Simulation summary

Q: What does harmonic transition-state theory on optB88-vdW//rev-vdW-DF2 give for decomposition of adsorbed CH2C(C)O to adsorbed CH2CO and adsorbed atomic carbon on the Ru(10-15) surface (remark: the same calculation in rev-vdW-DF2 missed its lab check on barriers)?
A: The log10 of the forward rate constant in s⁻¹ (200 °C) is -1.5, the log10 of the forward rate constant in s⁻¹ (300 °C) is 1.2, the log10 of the forward rate constant in s⁻¹ (400 °C) is 3.1 and the log10 of the backward rate constant in s⁻¹ (300 °C, per site at unit coverages) is 6.1.

Q: What does harmonic transition-state theory on RPBE//rev-vdW-DF2 give for the reaction Mo(CH2CHCH2)* + H* → Mo* + CH3CHCH2* on Mo(321) (remark: the saddle is only one stage's, and another may be higher; DFT didn't follow the whole path)?
A: The log10 of the forward rate constant in s⁻¹ (200 °C, per site at unit coverages) is 0.2, the log10 of the forward rate constant in s⁻¹ (300 °C, per site at unit coverages) is 2.5, the log10 of the forward rate constant in s⁻¹ (400 °C, per site at unit coverages) is 4.2 and the log10 of the backward rate constant in s⁻¹ (300 °C, per site at unit coverages) is 9.2.

Task: estimate the harmonic transition-state theory on RPBE//rev-vdW-DF2 result for the reaction HCl* → Cl* + H* on Co/Si-terminated CoSi(100) precovered with 8.5 Cl per nm² (slab area 1.17 × 10⁻¹⁴ cm² per cell) (remark: the surface itself rearranges).
Answer: log10 of the forward rate constant in s⁻¹ (200 °C) -2.9, log10 of the forward rate constant in s⁻¹ (300 °C) -0.5, log10 of the forward rate constant in s⁻¹ (400 °C) 1.3 and log10 of the reaction probability per collision from the gas (300 °C, if the layer doesn't block it) -15.2

Q: What does harmonic transition-state theory on RPBE//rev-vdW-DF2 give for the reaction Al(CH3CH(CH2)CH3)2* + CuCl* → Al(CH3CH(CH2)CH3)2Cl* + Cu* on Al-terminated θ-CuAl2(001) (remark: the saddle has no imaginary mode on a rigid slab; the surface itself rearranges)?
A: The log10 of the forward rate constant in s⁻¹ (200 °C, per site at unit coverages) is 3.9, the log10 of the forward rate constant in s⁻¹ (300 °C, per site at unit coverages) is 5.3 and the log10 of the forward rate constant in s⁻¹ (400 °C, per site at unit coverages) is 6.2.